silicon [Fd-3m, cubic], C on an interstitial site at the Shockley partial with a 90° angle between Burgers vector and dislocation line, Burgers vector 1/6⟨112⟩, line along ⟨110⟩, glide plane (111), core structure: glide set, with the double-period reconstruction, one defect per 15.4 Å of line; DFT (r2SCAN); distance from C to its nearest atom (in the bulk, charge 0) 1.73 Å; Löwdin charge of C (in the bulk, charge 0) -1.02 e; relaxation volume (in the bulk, charge 0) 7.9 Å³
molybdenum [Im-3m, cubic], C interstitial at a ⟨100⟩ edge dislocation, slip vector ⟨100⟩ on (011), line sense along ⟨011⟩, one defect per 8.9 Å of dislocation length; DFT (PBEsol); distance from C to its nearest atom (at the core) 2.08 Å; Löwdin charge of C (at the core) -0.74 e; distance of its best site from the core's centre 3.2 Å; excess Voronoi volume of its best site in the clean core 14.4 %
gallium arsenide [F-43m, cubic], As-site C in the core of the 90° As-core Shockley partial, Burgers vector 1/6⟨112⟩, line along ⟨110⟩, glide plane (111), core structure: glide set, with the double-period reconstruction, one defect per 16.0 Å of line; DFT (r2SCAN); distance from C to its nearest atom (in the bulk, charge -1) 2.04 Å; Löwdin charge of C (in the bulk, charge -1) -0.75 e